## Al on In's site with added H near the interface of amorphous HfO2 on amorphous In2O3, 3.0 Å into the amorphous In2O3 from interface 1
HISS results
remark: one site in one model; a metastable level in HSE06; the same calculation in HSE06 missed its lab check
trap energy ET − EV for the +2/+1 transition, with respect to the a-In2O3 valence band: 1.19 eV